DFT results

Task: estimate the DFT-PBE result for the (1 1 0) face of intermetallic NiRhCuAl in Pmm2, no. 25 (8.6 Å thick film).
Answer: work function 4.86 eV

Q: What does DFT-PBE give for iron nickel boride (Fe3Ni5B4) in Pm, no. 6?
A: The density is 7.819 g/cm³, the mean distance to the nearest neighbour is 2.114 Å, the lattice constant a is 5.005 Å, the lattice constant b is 4.251 Å, the lattice constant c is 5.033 Å and the β of the conventional cell is 90.45 °.

Q: What does DFT-PBEsol give for substitutional S on the N site (site 1 of 3) in Hf6CN5 in P-3m1, no. 164 (1 out of 15)?
A: The density of states within about 0.4 eV of the Fermi level is 0.268 states/eV per atom.

Q: What does DFT-PBE give for the (110) surface of YScN2 in P4/mmm (11.8 Å film)?
A: The ionization energy is 3.21 eV.

Task: estimate the PBE+D3(BJ) result for a two-dimensional structure of Sc2Sb2S3Te3 in Cm, no. 8 (1L) (remark: doubtful).
Answer: ionization energy 5.31 eV

Q: What does DFT-PBEsol give for CrB-type nickel monoboride?
A: The density of states within about 0.4 eV of the Fermi level is 0.309 states/eV per atom.

Task: estimate the DFT-PBEsol result for the (1 1 0) face of intermetallic Mn2IrAu in P4/mmm, no. 123 (5.9 Å thick film) (remark: not the ground state).
Answer: mean distance to the nearest neighbour 2.632 Å, distance between the film's outermost nuclei 4.249 Å and shortest distance between two atoms 2.549 Å

Q: What does revPBE give for a (110) slab of intermetallic MoNi (~11 Å thick ({100} of the parent cubic lattice), outermost Ni replaced by Pt)?
A: The work function is 4.58 eV.

Task: estimate the DFT-PBEsol result for the (11-20) face of rhombohedral elemental antimony (15.1 Å thick film).
Answer: surface energy 0.46 J/m2

Task: estimate the DFT-PBE result for intermetallic PtCu5 in C2/m, no. 12.
Answer: shortest distance between two atoms 2.592 Å

Task: estimate the PBE+D3(BJ) result for a two-dimensional structure of titanium disulphide (TiS2) in P-3m1, no. 164 (2-layer).
Answer: cleavage energy 0.56 J/m2

Task: estimate the DFT-HSE06 result for substitutional Zn on the Ga site in a sheet of gallium aluminum oxide (GaAlO3) (1 out of 7) (remark: doubtful).
Answer: work function 9.16 eV

Task: estimate the DFT (LDA) result for a two-dimensional structure of diantimony triselenide (Sb2Se3) in Pnma, no. 62 (2-layer).
Answer: electron affinity 4.49 eV
Experiment gives Sb2Se3 (Pnma) an electron affinity of 4.15 eV.

Task: estimate the PW91 result for TaNbC2 in P-6m2.
Answer: density of states within about 0.4 eV of the Fermi level 0.418 states/eV per atom

Q: What does DFT-PBEsol give for Si4GeC3 in P-43m, no. 215?
A: The volume is 12.6 Å³/atom.

Task: estimate the HSE06@PBE result for a two-dimensional structure of InGaSSe in P3m1, no. 156 (4-layer).
Answer: calculated smallest direct gap 1.494 eV